compound	space group	system	theory	remark	result
hafnium zirconate	P2_1	Si_{Zr} defect, an ordered alloy	G₀W₀@r²SCAN + r²SCAN relaxation energies	a charge may not be stable; the host's gap may be too narrow; not converged with the cell's size; not checked against measurements	(-/2-) CTL above the VBM 5.08 eV
monoclinic zirconium(IV) oxide	P2_1/c	Te_{O} defect, on the O site with 3 Zr neighbours at a mean 2.09 Å, net spin 0 μB at charge +2 and 1 μB at charge +1, in a metastable form at charge +1	HISS	it has rearranged away from the named sites; one charge is never the lowest (negative U); this method missed its lab check	(2+/+) CTL above the VBM 3.94 eV; (2+/+) CTL below the CBM 2.20 eV
an adatom of Cl on free-standing monolayer 1T-ZrSe2	-	-	r²SCAN+rVV10 + SOC	depends on the cell's size; one charge is never the lowest in HSE06 (negative U); such values missed their lab check	(+/0) CTL above the VBM -0.24 eV; (+/0) CTL below the CBM 0.93 eV; (+1/0) transition level referenced to vacuum -6.07 eV
α-beryllium monoxide	-	Ni_{i} defect	r²SCAN with HSE06 band edges	a lower state may be missing; less sure for a partly filled d or f shell; an unsure finite-size correction; the carriers may be the host's own; a charge may not be stable; the host's gap may be too narrow	(3+/2+) CTL above the VBM 0.60 eV; (3+/2+) CTL below the CBM 8.96 eV
SH incorporated substitutionally on the selenium sublattice of a free-standing InSe monolayer	-	-	rev-vdW-DF2	such values missed their lab check	(+/-) CTL above the VBM 1.27 eV; (+/-) CTL below the CBM 0.19 eV; (+1/-1) transition level referenced to vacuum -4.89 eV
interstitial Zn in a-SiCN:H with 21 at.% H	-	mean over cells' lowest sites	DD-PBE0 on r²SCAN geometries	not checked against measurements; the glass is a bond-switching model; the guest binds to a flaw of the glass in some cells	(2+/0) CTL above the VBM 1.48 eV
wurtzite gallium mononitride	P6_3mc	Os_{Ga} defect, net spin 2 μB at charge +3 and 1 μB at charge +2	DFT-HSE06	-	(3+/2+) CTL above the VBM 0.39 eV; (3+/2+) CTL below the CBM 2.82 eV
N on O's site in amorphous InGaZnO4 of low density (5.24 g/cm³)	-	at an O site originally bonded to Zn at 1.99 Å, Zn at 2.00 Å, In at 2.05 Å, In at 2.16 Å	DFT-r2SCAN	a learned potential made the glass; not checked against measurements, and a related check on crystals missed; one site in one model	(+/-) CTL above the VBM 0.54 eV
zinc-blende indium monophosphide	F-43m	Zr_{In} defect	DFT-HSE06	less sure for a partly filled d or f shell; this method missed its lab check	(+/0) CTL above the VBM 1.37 eV; (+/0) CTL below the CBM 0.05 eV
antimonselite (diantimony triselenide)	-	In_{Sb} defect, on the 4c site with 5 Se neighbours at a mean 2.84 Å	DFT-HSE06	a charge may not be stable; a lower state may be missing	(0/2-) CTL above the VBM 1.22 eV; (0/2-) CTL below the CBM 0.24 eV
hafnium(IV) oxide	Pca2_1	N_{i} defect	G₀W₀@r²SCAN + r²SCAN relaxation energies	a lower state may be missing; a charge may not be stable; the host's gap may be too narrow; not converged with the cell's size; not checked against measurements	(3+/2+) CTL above the VBM 1.62 eV; (2+/+) CTL above the VBM 1.12 eV
Pb2ZrTiO6	R3m	interstitial Ni	G₀W₀@r²SCAN + r²SCAN relaxation energies	a lower state may be missing; less sure for a partly filled d or f shell; the host's gap is unsure; not converged with the cell's size; not checked against measurements	(4+/3+) CTL above the VBM 0.74 eV; (3+/2+) CTL above the VBM 1.14 eV; (2+/+) CTL above the VBM 2.38 eV; (+/0) CTL above the VBM 3.34 eV
alpha-quartz SiO2	P3221	interstitial H next to interstitial O, in its lowest form at each charge	DFT-r2SCAN	not checked against measurements	(+/0) CTL above the VBM 1.23 eV; pressure coefficient of the (+1/0) transition level relative to the valence band maximum 45 meV/GPa; pressure coefficient of the (+1/0) transition level relative to the conduction band, as depth below the CBM 48 meV/GPa
an extra Ga atom in phosphosilicate glass with one P to eight Si	-	mean over cells' lowest sites	DFT-r2SCAN	not checked against measurements; the glass is a bond-switching model	(3+/+) CTL above the VBM 0.69 eV; (+/0) CTL above the VBM 4.55 eV
additional tin atom in the amorphous Al2O3 matrix	-	mean over cells' lowest sites	HSE06 on r²SCAN geometries	not checked against measurements; a learned potential made the glass	(4+/2+) CTL above the VBM 1.51 eV; (2+/0) CTL above the VBM 3.99 eV
an adatom of Sc on free-standing monolayer 2H-WSe2	-	-	rev-vdW-DF2	the same atoms are lower as another defect; such values missed their lab check	(+/0) CTL above the VBM 0.79 eV; (+/0) CTL below the CBM 0.81 eV; (+1/0) transition level referenced to vacuum -4.52 eV; (0/-) CTL above the VBM 1.86 eV; (0/-) CTL below the CBM -0.26 eV; (0/-1) transition level referenced to vacuum -3.45 eV
hafnon (hafnium(IV) silicate)	-	Vac_{Hf}-F_{O} pair, in its lowest form at each charge	DD-r²SCAN	not checked against measurements	(-/3-) CTL above the VBM 2.59 eV; pressure coefficient of the (-1/-3) transition level relative to the valence band maximum 16 meV/GPa; pressure coefficient of the (-1/-3) transition level relative to the conduction band, as depth below the CBM 9 meV/GPa
wurtzite cadmium(II) selenide	P6_3mc	Mo_{i} defect	r²SCAN+rVV10 with HSE06 band edges	a lower state may be missing; spin-orbit coupling matters here, and is left out; less sure for a partly filled d or f shell	(2+/+) CTL above the VBM 1.39 eV; (2+/+) CTL below the CBM 0.19 eV
zinc telluride	F-43m	W_{Zn} defect	DFT-HSE06	spin-orbit coupling matters here, and is left out; less sure for a partly filled d or f shell	(2+/+) CTL above the VBM 0.49 eV; (2+/+) CTL below the CBM 1.84 eV; (+/0) CTL above the VBM 1.10 eV; (+/0) CTL below the CBM 1.22 eV; (0/-) CTL above the VBM 1.89 eV; (0/-) CTL below the CBM 0.43 eV
2H-molybdenum(IV) telluride	P6_3/mmc	P_{Mo} defect	DD-RSH-CAM	a charge may not be stable; this method missed its lab check	(-/2-) CTL above the VBM 1.07 eV; (-/2-) CTL below the CBM 0.07 eV
hexagonal boron nitride	-	Gd_{B} defect	DFT-HSE06	the host's gap may be too narrow; 4f levels left out	(+/0) CTL above the VBM 0.66 eV; (+/0) CTL below the CBM 4.85 eV; (0/-) CTL above the VBM 5.11 eV; (0/-) CTL below the CBM 0.40 eV
cubic Sc2O3	Ia-3	interstitial B	r²SCAN with HSE06 band edges	a lower state may be missing; a charge may not be stable; the host's gap may be too narrow	(+/0) CTL above the VBM 4.39 eV; (+/0) CTL below the CBM 1.30 eV; (0/-) CTL above the VBM 4.61 eV; (0/-) CTL below the CBM 1.08 eV
MgAl2O4 spinel	Fd-3m	La on Al's site	DD-RSH-CAM	less sure for a partly filled d or f shell; the host's gap may be too wide; the carriers may be the host's own	(+/0) CTL above the VBM 1.87 eV; (+/0) CTL below the CBM 7.37 eV
β-trisilicon tetranitride	-	N_{Si} defect, net spin 1 μB at charge -4 and 0 μB at charge -5	DD-r²SCAN	one charge is never the lowest (negative U); the same atoms are lower as another defect; an unsure charge correction	(4-/5-) CTL above the VBM 5.37 eV; (4-/5-) CTL below the CBM 1.58 eV